Computed values

Compound; Space group; Method; Remark; Result
hexagonal NbSi₂(0001) deposited on hexagonal WS₂(0001); -; r²SCAN+rVV10; this method failed a lab check: work of separation; ideal work of separation 0.675 J m-2
Fd-3m HfMo2(110) on Pnma YScO3(100); -; r²SCAN+rVV10; -; "closest atomic contact across the interface 2.01 angstrom; interface dipole 1.23 eV"
Ibam Ti6Ge5(010) on Pm-3m YMg(110); -; r²SCAN+rVV10; -; "ideal work of separation 2.52 J m-2; closest atomic contact across the interface 2.77 angstrom; V_CPD 0.224 eV"
Cd₂Ge₂AsP₃; No. 5; r2SCAN; -; "G-modulus 37 GPa; Young's modulus (Y) 94 GPa"
TiAl(101) on Sr-ended SrHfO3(101) (orthorhombic perovskite structure); -; r²SCAN+rVV10; -; metal–substrate distance 2.47 angstrom
vertical BiOCl/WTeSe heterostructure of monolayers; -; r²SCAN+rVV10 with HSE06 band edges; -; conduction band discontinuity ΔEc (positive if higher in BiOCl) -0.766 eV
double-layer MgGa₂Se₄; -; r²SCAN+rVV10; this method failed a lab check: work of separation; W_sep 0.249 J m-2
In₀.₈₁₂₅Ga₀.₁₈₇₅As/In₀.₆₈₇₅Al₀.₁₈₇₅Ga₀.₁₂₅As₀.₅P₀.₅ heterostructure, coherently strained to (001)-oriented InP; -; HSE06 + SOC; -; "conduction band discontinuity ΔEc (positive if higher in In₀.₆₈₇₅Al₀.₁₈₇₅Ga₀.₁₂₅As₀.₅P₀.₅) 0.461 eV; valence band discontinuity ΔEv (positive if higher in In₀.₈₁₂₅Ga₀.₁₈₇₅As) 0.374 eV; calculated band gap of In₀.₈₁₂₅Ga₀.₁₈₇₅As 0.421 eV; calculated band gap of In₀.₆₈₇₅Al₀.₁₈₇₅Ga₀.₁₂₅As₀.₅P₀.₅ 1.26 eV"
HfGe2 on SiGe(001); -; r²SCAN with HSE06 band edges; -; "Schottky barrier height for electrons 0.584 eV; Schottky barrier height for holes 0.451 eV"
hexagonal BeO(10-10) deposited on monoclinic La₂Si₂O₇(001); -; r²SCAN+rVV10; -; "ideal work of separation 1.27 J m-2; closest atomic contact across the interface 1.64 angstrom; interface dipole 1.16 eV"
P41212 TeO2(110) on R-3m Bi2Te2Se(0001); -; r²SCAN+rVV10; -; "ideal work of separation 0.185 J m-2; closest atomic contact across the interface 3.24 angstrom; interface dipole -0.0124 eV"
tetragonal CuGaSe₂(101) grown on rhombohedral SrCN₂(01-12), coincidence cell 3; -; r²SCAN+rVV10 with HSE06 band edges; -; "valence band discontinuity ΔEv (positive if higher in CuGaSe₂) 0.560 eV; conduction band discontinuity ΔEc (positive if higher in CuGaSe₂) -2.48 eV"
P63/mmc Ti(0001) on P63mc ZnO(11-20); -; r²SCAN+rVV10; -; "closest atomic contact across the interface 1.94 angstrom; interface dipole 0.226 eV"
D03 Fe₃Si(111) on top of rhombohedral ZrCl₂(0001); -; r²SCAN+rVV10 with HSE06 band edges; this method failed a lab check: a barrier's change between two metals on one substrate; "Schottky barrier height for electrons 0.472 eV; Schottky barrier height for holes 0.896 eV"
P63/mmc CrSb(10-10) on P63/mmc MoS2(0001); -; r²SCAN+rVV10 with HSE06 band edges; this method failed a lab check: a barrier's change between two metals on one substrate; "Schottky barrier height for electrons 0.750 eV; Schottky barrier height for holes 0.696 eV"
cubic HfRu(100) on top of wurtz-stannite Cu₂CdSiSe₄(010); -; r²SCAN+rVV10 with HSE06 band edges; this method failed a lab check: a barrier's change between two metals on one substrate; "Schottky barrier height for electrons 0.605 eV; Schottky barrier height for holes 0.969 eV"
Fm-3m Cu(111) on I-42d AgInTe2(001), fit 3; -; r²SCAN+rVV10; this method failed a lab check: work of separation; ideal work of separation 1.55 J m-2
Pm-3m FeCo(110) on P41212 SiO2(100); -; r²SCAN+rVV10; -; closest atomic contact across the interface 1.96 angstrom
vertical WTeS/Mo₀.₇₅W₀.₂₅Se₂ heterostructure of monolayers; -; HSE06 with r²SCAN's spin-orbit shift; -; "calculated band gap of Mo₀.₇₅W₀.₂₅Se₂ 1.78 eV; calculated band gap of WTeS 1.65 eV"
In(101) on Ga2O3(100) (β-gallia structure); -; r²SCAN+rVV10; this method failed a lab check: a work of adhesion's change between two substrates; "ideal work of separation 0.410 J m-2; interfacial work of adhesion (bounded above by 2γ of the metal) 0.413 J m-2; contact angle θ 102 deg"
Fdd2 Ba3P4(110) on F-43m InP(110); -; r²SCAN+rVV10 with HSE06 band edges; -; "valence band discontinuity ΔEv (positive if higher in Ba₃P₄) 0.714 eV; conduction band discontinuity ΔEc (positive if higher in Ba₃P₄) 0.403 eV"
trigonal Ge₂As₂Te₅(0001) grown on tetragonal LaOCl(001); -; r²SCAN+rVV10 with HSE06 band edges; -; "valence band discontinuity ΔEv (positive if higher in Ge₂As₂Te₅) 3.38 eV; conduction band discontinuity ΔEc (positive if higher in Ge₂As₂Te₅) -1.77 eV"
R32 Ni3Se2(10-11) on P63/mcm Zr5Si3(10-10); -; r²SCAN+rVV10; -; "ideal work of separation 3.26 J m-2; closest atomic contact across the interface 2.20 angstrom; V_CPD 0.987 eV"
wurtz-stannite Cu₂ZnSiS₄(010) deposited on orthorhombic AgCu₂PS₄(010); -; r²SCAN+rVV10; -; "ideal work of separation 0.771 J m-2; closest atomic contact across the interface 2.29 angstrom; interface dipole -0.203 eV"
LaScO₃(001)/Sb(0001) interface; -; r²SCAN+rVV10; this method failed a lab check: a work of adhesion's change between two substrates; "ideal work of separation 0.380 J m-2; interfacial work of adhesion (bounded above by 2γ of the metal) 0.378 J m-2"
orthorhombic InI(001) deposited on tetragonal CdAs₂(100); -; r²SCAN+rVV10; -; "ideal work of separation 0.548 J m-2; closest atomic contact across the interface 2.68 angstrom; interface dipole 0.480 eV"
cubic GaP(110) deposited on half-Heusler ZrCoBi(110); -; r²SCAN+rVV10; -; "ideal work of separation 1.63 J m-2; closest atomic contact across the interface 2.24 angstrom; interface dipole 0.981 eV"
InAs0.0625Sb0.9375/In0.5625Ga0.4375Sb on In0.5625Ga0.4375Sb(110); -; HSE06 + SOC; -; "conduction band discontinuity ΔEc (positive if higher in In₀.₅₆₂₅Ga₀.₄₃₇₅Sb) -0.0213 eV; calculated band gap of In₀.₅₆₂₅Ga₀.₄₃₇₅Sb 0.176 eV"
cubic TaN(100) deposited on rhombohedral Sb₂Te₃(0001); -; r²SCAN+rVV10; this method failed a lab check: work of separation; ideal work of separation 0.820 J m-2
hexagonal Ru(10-10) deposited on orthorhombic GeF₂(101); -; r²SCAN+rVV10; -; "closest atomic contact across the interface 2.16 angstrom; interface dipole 0.432 eV"
fcc Ag(110) deposited on cubic Li₂AgSb(110), coincidence cell 2; -; r²SCAN+rVV10; this method failed a lab check: work of separation; ideal work of separation 1.34 J m-2
cubic Lu₂O₃(100) deposited on rhombohedral Ga₂O₃(01-12); -; r²SCAN+rVV10; -; "ideal work of separation 1.97 J m-2; closest atomic contact across the interface 1.79 angstrom; interface dipole -0.933 eV"